r²SCAN+rVV10 gives monolayer NbOBr2 in the NbOI2 structure (at +2% strain along the halogen-bridged axis with the other axis held, in a form with no polar shift, on the polar form's lattice) (remark: not checked against measurements) an energy relative to the polar form of 27.30 meV per 8-atom cell.
DFT-LDA gives an NbOI2-type monolayer of NbOI2 (at +4% strain along the halogen-bridged axis with the other axis held, in a form with no polar shift, on the polar form's lattice) (remark: not checked against measurements; it has no polar well) an energy relative to the polar form of 0.0 meV per 8-atom cell.